Relaxed structures from a DFT study of interstitial H at the Sb core of the 30° Shockley partial in AlSb (F-43m)

They can include metastable forms and reference structures, such as a clean host or a free molecule. Learned potentials proposed many of the starting structures, and made any amorphous part.

The defect in the dipole's cell (Al288HSb288, charge +1), relaxed in r2SCAN:
577
Lattice="23.3494 -21.4254 1.0394 22.1577 21.4254 -0.9375 0 0 17.4789" pbc="T T T"
Sb 13.611 10.259 -0.403
Al 16.157 11.138 -0.264
Al 31.294 11.135 -0.33
Sb 18.735 6.687 -0.213
Sb 26.311 6.668 -0.178
Al 21.266 7.567 -0.176
Al 28.827 7.552 -0.238
Sb 21.231 10.24 -0.191
Sb 28.79 10.224 -0.242
Al 23.757 11.123 -0.186
Sb 16.183 13.817 -0.235
Al 18.724 14.701 -0.157
Al 26.272 14.685 -0.181
Sb 23.875 3.106 -0.09
Al 18.809 4.017 -0.137
Al 26.39 3.997 -0.117
Sb 23.754 13.798 -0.147
Sb 18.79 17.376 -0.065
Sb 26.293 17.361 -0.099
Al 24.003 0.434 0.043
Al 21.328 18.283 -0.039
Sb 14.119 -0.488 0.148
Al 16.575 0.457 0.056
Al 14.141 -3.175 0.308
Al 29.27 -3.114 0.254
Sb 31.908 -7.549 0.418
Sb 34.464 -3.905 0.415
Al 11.684 -6.874 0.502
Al 34.443 -6.606 0.522
Sb 11.711 -4.241 0.512
Sb 9.134 -7.634 0.642
Al 6.637 -3.16 0.766
Al 37.026 -3.062 0.909
Sb 6.683 -0.464 0.915
Al 4.235 0.482 1.035
Sb 44.899 -0.462 1.163
Al 42.399 0.447 1.23
Sb 4.574 3.143 1.302
Al 7.119 4.032 1.339
Sb 37.194 -0.404 1.365
Sb 7.222 6.706 1.481
Al 37.579 4.078 1.616
Sb 37.619 6.739 1.655
Al 9.764 7.587 1.665
Sb 12.462 3.062 1.761
Sb 35.072 3.258 1.809
Al 32.587 7.616 1.804
Sb 32.567 10.277 1.831
Al 12.344 11.184 1.755
Al 14.984 4.029 1.945
Sb 14.918 6.697 1.856
Sb 30.095 6.677 1.938
Sb 17.432 10.253 1.935
Sb 10.424 -0.679 1.993
Al 30.161 4.001 2.005
Sb 22.53 6.673 2.017
Al 17.461 7.579 1.958
Al 25.052 7.557 2.007
Sb 25.014 10.23 1.995
Al 19.969 11.134 1.992
Al 27.532 11.111 1.951
Sb 19.979 13.81 2.031
Sb 27.519 13.783 1.986
Al 22.507 14.699 2.048
Sb 32.741 -0.452 2.12
Sb 20.085 3.114 2.067
Sb 27.655 3.107 2.071
Al 22.608 4.001 2.082
Sb 22.558 17.375 2.14
Al 25.081 18.28 2.115
Sb 25.304 -0.458 2.222
Al 20.243 0.446 2.249
Al 27.815 0.436 2.182
Sb 17.733 -0.451 2.298
Al 12.802 0.432 2.258
Sb 20.398 -18.298 2.394
Al 22.915 -17.389 2.355
Sb 22.987 -14.714 2.439
Al 25.51 -13.819 2.446
Al 22.989 -6.688 2.45
Sb 22.929 -4.014 2.378
Al 17.879 -3.127 2.41
Al 25.451 -3.128 2.382
Al 17.97 -13.807 2.505
Sb 17.976 -11.137 2.534
Sb 25.542 -11.143 2.48
Al 28.071 -10.252 2.525
Al 20.491 -10.249 2.484
Sb 20.47 -7.576 2.468
Sb 28.069 -7.577 2.499
Sb 15.377 -4.033 2.507
Sb 30.564 -4.007 2.481
Al 33.091 -3.074 2.532
Al 15.42 -6.712 2.555
Al 30.601 -6.682 2.58
Al 10.394 -3.296 2.622
Al 35.056 0.719 2.618
Sb 33.159 -11.152 2.679
Al 12.935 -10.294 2.676
Sb 12.92 -7.629 2.712
Sb 35.716 -7.548 2.739
Al 7.872 -6.763 2.84
Sb 7.88 -4.096 2.902
Al 38.266 -6.695 2.979
Al 8.145 0.432 2.981
Sb 38.324 -4.018 3.069
Al 40.887 -3.141 3.168
Sb 3.079 -0.462 3.234
Al 0.584 0.458 3.298
Sb 41.151 -0.473 3.396
Al 38.654 0.4 3.501
Sb 8.405 3.079 3.522
Al 10.885 4.061 3.604
Sb 38.802 3.101 3.75
Sb 11.066 6.694 3.903
Al 36.366 7.607 3.861
Al 33.869 4.177 4.005
Sb 33.828 6.816 3.996
Al 13.633 7.573 4.015
Sb 13.613 10.262 3.97
Al 31.309 11.134 4.036
Al 28.835 7.565 4.128
Sb 28.797 10.237 4.126
Al 16.158 11.146 4.108
Sb 16.174 13.827 4.14
Sb 16.273 3.105 4.161
Sb 31.427 3.106 4.176
Al 18.813 4.009 4.232
Al 26.391 3.998 4.249
Sb 18.73 6.681 4.159
Sb 26.321 6.671 4.189
Al 21.264 7.565 4.195
Sb 21.234 10.239 4.178
Al 23.76 11.127 4.184
Sb 23.767 13.804 4.221
Al 18.716 14.703 4.218
Al 26.288 14.694 4.188
Al 31.521 0.411 4.33
Sb 23.879 3.108 4.276
Sb 18.771 17.378 4.318
Sb 26.34 17.376 4.268
Al 21.307 18.282 4.338
Sb 21.54 -0.454 4.42
Sb 29.02 -0.459 4.412
Al 24.045 0.439 4.398
Sb 24.158 -18.289 4.535
Al 26.689 -17.38 4.547
Al 16.419 0.441 4.456
Al 19.143 -17.4 4.596
Sb 26.771 -14.705 4.636
Al 21.726 -13.822 4.632
Sb 24.256 -7.578 4.644
Sb 19.152 -4.021 4.589
Sb 26.73 -4.021 4.59
Al 21.663 -3.126 4.555
Al 29.255 -3.12 4.631
Sb 13.881 -0.469 4.566
Sb 19.211 -14.72 4.673
Al 29.303 -13.81 4.697
Sb 21.747 -11.145 4.666
Sb 29.353 -11.132 4.724
Al 16.719 -10.26 4.731
Al 24.27 -10.253 4.662
Sb 16.698 -7.589 4.722
Al 19.209 -6.695 4.655
Al 26.784 -6.694 4.67
Al 14.094 -3.152 4.68
Sb 14.213 -11.163 4.828
Al 31.891 -10.24 4.845
Sb 31.914 -7.549 4.79
Sb 34.483 -3.904 4.78
Al 11.625 -6.706 4.88
Al 34.45 -6.607 4.889
Sb 11.587 -4.004 4.896
Sb 9.128 -7.622 5.01
Al 6.707 -3.164 5.134
H 11.769 3.215 5.056
Sb 6.975 -0.475 5.237
Al 35.116 0.718 5.233
Al 37.066 -3.096 5.258
Al 4.442 0.453 5.372
Sb 44.819 -0.461 5.559
Al 42.32 0.45 5.637
Sb 37.431 -0.472 5.714
Sb 4.628 3.128 5.674
Al 7.169 4.029 5.741
Sb 7.23 6.702 5.845
Al 37.605 4.08 5.955
Sb 37.628 6.741 6.024
Sb 35.116 3.234 6.133
Al 9.765 7.569 6.072
Al 12.344 11.183 6.131
Sb 14.912 6.701 6.244
Al 32.58 7.625 6.207
Sb 32.564 10.284 6.214
Al 30.15 4.006 6.341
Sb 30.088 6.682 6.307
Al 17.463 7.581 6.33
Sb 17.434 10.253 6.303
Al 27.531 11.105 6.322
Sb 20.09 3.115 6.437
Sb 27.646 3.108 6.44
Al 15.12 4.042 6.355
Sb 22.532 6.673 6.386
Al 25.054 7.555 6.373
Sb 25.012 10.227 6.365
Al 19.972 11.133 6.361
Sb 19.984 13.807 6.396
Sb 27.513 13.776 6.362
Al 22.512 14.699 6.413
Sb 32.961 -0.391 6.473
Al 22.613 4.001 6.451
Sb 22.568 17.376 6.498
Al 25.09 18.285 6.469
Sb 17.769 -0.462 6.601
Sb 25.272 -0.462 6.613
Al 20.27 0.446 6.581
Al 27.772 0.436 6.583
Sb 12.641 2.961 6.626
Al 22.902 -17.387 6.73
Sb 20.381 -18.296 6.769
Sb 22.982 -14.712 6.811
Al 25.505 -13.81 6.821
Sb 20.467 -7.575 6.845
Al 22.987 -6.69 6.824
Sb 15.381 -4.044 6.845
Sb 22.925 -4.017 6.755
Sb 30.589 -3.984 6.844
Al 17.883 -3.137 6.764
Al 25.446 -3.13 6.756
Al 17.976 -13.805 6.872
Sb 17.977 -11.134 6.909
Sb 25.543 -11.135 6.85
Al 20.492 -10.249 6.857
Al 28.074 -10.245 6.9
Sb 28.079 -7.567 6.869
Al 15.426 -6.721 6.907
Al 30.614 -6.666 6.948
Al 33.122 -3.039 6.889
Al 12.71 0.274 6.877
Al 12.934 -10.299 7.011
Sb 12.924 -7.636 7.008
Sb 33.164 -11.166 7.055
Sb 35.711 -7.548 7.113
Al 7.865 -6.778 7.22
Al 10.37 -3.307 7.202
Sb 7.858 -4.116 7.312
Al 38.259 -6.692 7.362
Sb 38.305 -4.012 7.467
Sb 3.124 -0.454 7.526
Al 40.865 -3.131 7.552
Al 0.624 0.459 7.613
Al 8.005 0.474 7.551
Sb 10.364 -0.692 7.832
Sb 41.057 -0.456 7.819
Sb 8.445 3.11 7.937
Al 38.551 0.475 7.963
Sb 38.784 3.148 8.135
Al 36.362 7.613 8.227
Al 33.868 4.055 8.347
Sb 11.063 6.656 8.289
Sb 13.613 10.26 8.341
Al 10.979 3.976 8.432
Sb 33.853 6.726 8.353
Al 13.614 7.57 8.41
Al 31.293 11.132 8.41
Sb 31.391 3.134 8.534
Sb 18.738 6.69 8.531
Al 28.827 7.551 8.502
Sb 28.789 10.223 8.498
Al 16.159 11.139 8.479
Sb 16.184 13.818 8.506
Al 31.607 0.472 8.616
Sb 16.324 3.108 8.591
Sb 23.875 3.105 8.65
Al 18.846 4.021 8.618
Al 26.39 3.996 8.622
Sb 26.311 6.668 8.561
Al 21.27 7.569 8.565
Sb 21.233 10.242 8.55
Al 23.759 11.125 8.555
Sb 23.755 13.8 8.593
Al 18.724 14.702 8.583
Al 26.273 14.686 8.559
Sb 26.297 17.363 8.642
Sb 29.099 -0.449 8.746
Sb 18.79 17.377 8.675
Al 21.328 18.283 8.701
Sb 21.493 -0.454 8.803
Al 16.599 0.442 8.801
Al 24.005 0.434 8.782
Sb 24.171 -18.289 8.894
Al 26.702 -17.383 8.905
Al 21.648 -3.125 8.926
Sb 14.161 -0.543 8.948
Al 19.142 -17.393 8.975
Sb 19.21 -14.715 9.046
Sb 26.776 -14.708 8.997
Al 21.726 -13.819 9.005
Sb 21.751 -11.143 9.037
Al 24.273 -10.25 9.034
Sb 24.263 -7.575 9.013
Al 19.195 -6.693 9.028
Al 26.79 -6.687 9.039
Sb 19.135 -4.017 8.963
Sb 26.741 -4.012 8.957
Al 29.269 -3.115 8.993
Al 29.312 -13.822 9.073
Sb 29.355 -11.141 9.093
Al 16.706 -10.259 9.101
Sb 16.68 -7.585 9.096
Al 14.156 -3.222 9.066
Sb 14.19 -11.142 9.198
Al 31.891 -10.244 9.217
Sb 31.909 -7.553 9.16
Al 11.684 -6.884 9.244
Sb 34.464 -3.906 9.155
Al 34.443 -6.608 9.263
Sb 11.712 -4.253 9.257
Sb 9.133 -7.638 9.382
Al 6.641 -3.157 9.511
Al 37.025 -3.063 9.649
Sb 6.699 -0.46 9.667
Al 4.248 0.486 9.778
Sb 44.899 -0.461 9.902
Al 42.399 0.448 9.969
Sb 37.193 -0.404 10.104
Sb 4.605 3.143 10.053
Al 7.165 4.021 10.13
Sb 7.233 6.698 10.228
Al 37.577 4.078 10.354
Sb 37.618 6.74 10.395
Al 9.777 7.569 10.446
Sb 35.071 3.258 10.548
Al 32.587 7.614 10.544
Al 12.343 11.182 10.502
Sb 12.454 3.066 10.59
Sb 14.917 6.691 10.613
Sb 32.567 10.275 10.571
Al 14.982 4.02 10.711
Al 30.161 4 10.744
Sb 30.094 6.676 10.678
Al 17.458 7.577 10.702
Al 25.053 7.557 10.747
Sb 25.014 10.23 10.736
Sb 17.433 10.252 10.676
Al 19.968 11.134 10.733
Al 27.533 11.111 10.691
Sb 27.52 13.782 10.726
Sb 10.433 -0.685 10.753
Sb 20.096 3.113 10.825
Sb 27.655 3.107 10.81
Al 22.617 4.002 10.828
Sb 22.531 6.674 10.759
Sb 19.979 13.809 10.771
Al 22.507 14.699 10.788
Sb 32.741 -0.452 10.859
Al 27.815 0.436 10.922
Sb 22.558 17.375 10.879
Al 25.081 18.28 10.854
Sb 17.746 -0.455 11.05
Sb 25.304 -0.458 10.962
Al 12.814 0.429 11.018
Al 20.253 0.444 10.993
Sb 20.398 -18.298 11.133
Al 22.915 -17.389 11.095
Sb 22.929 -4.014 11.118
Al 25.451 -3.127 11.121
Sb 22.987 -14.714 11.179
Al 17.969 -13.807 11.244
Al 25.511 -13.819 11.189
Sb 25.542 -11.143 11.22
Al 20.49 -10.249 11.224
Sb 20.469 -7.576 11.208
Sb 28.069 -7.577 11.239
Al 22.988 -6.687 11.189
Sb 30.563 -4.007 11.219
Al 17.885 -3.131 11.153
Sb 17.975 -11.136 11.274
Al 28.071 -10.253 11.268
Al 15.425 -6.728 11.301
Al 30.601 -6.682 11.32
Sb 15.39 -4.055 11.265
Al 33.09 -3.074 11.271
Sb 33.163 -11.166 11.428
Al 12.935 -10.298 11.416
Al 10.399 -3.302 11.369
Al 35.055 0.719 11.357
Sb 12.922 -7.635 11.455
Sb 35.716 -7.549 11.479
Al 7.872 -6.764 11.581
Sb 7.883 -4.098 11.645
Al 38.266 -6.695 11.72
Al 8.157 0.454 11.74
Sb 38.324 -4.019 11.808
Al 40.886 -3.141 11.907
Sb 3.08 -0.461 11.97
Al 0.586 0.458 12.036
Sb 41.15 -0.473 12.134
Al 38.653 0.4 12.24
Sb 8.498 3.083 12.29
Sb 38.8 3.101 12.488
Sb 11.073 6.623 12.65
Al 36.366 7.606 12.601
Al 11.066 3.921 12.691
Al 33.869 4.177 12.745
Sb 33.828 6.816 12.735
Sb 13.612 10.256 12.71
Al 13.608 7.564 12.77
Al 16.154 11.143 12.849
Al 31.309 11.133 12.776
Sb 16.263 3.112 12.928
Sb 31.427 3.106 12.916
Sb 18.728 6.679 12.902
Sb 26.321 6.672 12.929
Al 21.261 7.564 12.936
Al 28.835 7.565 12.868
Sb 21.232 10.238 12.919
Sb 28.797 10.237 12.866
Al 23.759 11.126 12.924
Sb 16.173 13.824 12.879
Al 26.287 14.693 12.927
Sb 23.883 3.108 13.021
Al 18.801 4.006 12.981
Al 26.394 3.998 12.991
Sb 23.766 13.803 12.96
Al 18.714 14.702 12.958
Sb 26.339 17.374 13.007
Al 24.047 0.439 13.14
Al 31.521 0.411 13.069
Sb 18.77 17.377 13.057
Al 21.305 18.281 13.076
Sb 21.543 -0.455 13.166
Sb 29.02 -0.459 13.152
Al 16.413 0.447 13.194
Sb 24.161 -18.289 13.272
Al 19.141 -17.399 13.333
Al 26.694 -17.381 13.285
Sb 19.155 -4.021 13.334
Sb 26.729 -4.02 13.329
Al 21.665 -3.127 13.297
Sb 13.884 -0.477 13.321
Sb 19.21 -14.72 13.412
Sb 26.775 -14.706 13.375
Al 21.725 -13.821 13.371
Al 29.31 -13.816 13.443
Sb 21.746 -11.144 13.405
Al 24.268 -10.252 13.401
Sb 24.256 -7.577 13.383
Al 19.21 -6.695 13.397
Al 26.783 -6.692 13.409
Al 14.1 -3.151 13.425
Al 29.255 -3.119 13.37
Sb 29.355 -11.135 13.464
Al 16.72 -10.263 13.474
Sb 16.701 -7.595 13.47
Sb 31.914 -7.549 13.528
Sb 34.483 -3.903 13.519
Sb 14.214 -11.164 13.569
Al 31.892 -10.24 13.586
Al 11.626 -6.707 13.621
Al 34.449 -6.606 13.628
Sb 11.592 -4.008 13.639
Sb 9.129 -7.623 13.751
Al 6.705 -3.162 13.874
Al 37.066 -3.096 13.998
Sb 6.969 -0.477 13.976
Al 35.116 0.718 13.972
Al 4.44 0.454 14.109
Sb 44.818 -0.462 14.295
Al 42.319 0.45 14.375
Sb 4.632 3.128 14.41
Sb 37.431 -0.472 14.453
Al 7.182 4.011 14.465
Sb 7.242 6.691 14.582
Al 37.605 4.08 14.694
Sb 37.628 6.741 14.765
Al 9.785 7.562 14.792
Sb 12.404 3.044 14.946
Sb 35.116 3.234 14.873
Al 32.58 7.626 14.947
Al 12.341 11.185 14.867
Sb 14.9 6.67 14.979
Sb 30.089 6.682 15.047
Sb 17.428 10.242 15.041
Sb 32.565 10.284 14.954
Al 14.948 3.989 15.073
Al 30.152 4.007 15.082
Sb 22.532 6.673 15.125
Al 17.443 7.565 15.069
Al 25.054 7.555 15.113
Sb 25.013 10.227 15.104
Al 19.965 11.127 15.1
Al 27.531 11.107 15.062
Sb 19.981 13.803 15.135
Sb 27.514 13.777 15.101
Sb 32.962 -0.39 15.212
Sb 20.087 3.115 15.179
Sb 27.648 3.108 15.182
Al 22.61 4.001 15.192
Al 22.509 14.697 15.152
Sb 22.565 17.373 15.237
Al 25.087 18.283 15.207
Sb 17.762 -0.456 15.343
Al 20.264 0.446 15.322
Al 27.773 0.436 15.324
Sb 25.273 -0.462 15.355
Sb 20.379 -18.296 15.506
Al 22.898 -17.387 15.464
Sb 22.981 -14.711 15.548
Sb 22.926 -4.017 15.496
Al 17.881 -3.13 15.505
Al 25.447 -3.13 15.496
Al 17.976 -13.806 15.613
Al 25.504 -13.809 15.556
Sb 25.542 -11.134 15.588
Al 20.492 -10.249 15.597
Al 28.073 -10.243 15.635
Sb 20.468 -7.576 15.586
Sb 28.079 -7.566 15.607
Al 22.987 -6.69 15.564
Sb 15.382 -4.041 15.591
Sb 30.589 -3.983 15.583
Al 33.122 -3.038 15.628
Al 12.662 0.425 15.555
Sb 17.978 -11.136 15.651
Sb 12.925 -7.636 15.749
Al 15.426 -6.717 15.651
Al 30.613 -6.663 15.685
Sb 33.164 -11.17 15.791
Al 12.935 -10.298 15.752
Sb 35.711 -7.547 15.851
Al 10.371 -3.287 15.937
Al 7.867 -6.774 15.959
Sb 7.862 -4.111 16.049
Al 38.259 -6.691 16.101
Sb 38.305 -4.012 16.207
Al 40.865 -3.131 16.291
Sb 3.118 -0.456 16.26
Al 7.997 0.481 16.287
Al 0.619 0.459 16.35
Sb 10.365 -0.665 16.548
Sb 41.058 -0.456 16.558
Al 38.551 0.475 16.702
Sb 8.449 3.114 16.675
Sb 38.785 3.148 16.874
Al 11.033 3.943 17.019
Sb 11.061 6.639 17.017
Al 36.362 7.613 16.967
Al 33.869 4.055 17.087
Sb 33.853 6.727 17.093
Al 13.603 7.57 17.128
Sb 16.282 3.115 17.284
Sb 31.393 3.134 17.274
Al 31.608 0.472 17.356
Sb 21.491 -0.453 17.543
Sb 29.1 -0.449 17.487
Sb 24.162 -18.29 17.629
Al 26.69 -17.381 17.628
Al 19.143 -17.394 17.714
Sb 26.775 -14.707 17.732
Al 21.726 -13.82 17.744
Sb 19.134 -4.015 17.703
Sb 26.742 -4.012 17.697
Al 21.648 -3.124 17.666
Sb 19.211 -14.717 17.786
Al 29.311 -13.821 17.795
Sb 21.752 -11.144 17.776
Sb 29.353 -11.139 17.828
Al 16.706 -10.258 17.842
Al 24.274 -10.251 17.773
Sb 16.68 -7.583 17.838
Sb 24.264 -7.576 17.753
Al 19.195 -6.69 17.768
Al 26.791 -6.687 17.777
Sb 14.191 -11.142 17.938
Al 31.889 -10.239 17.944
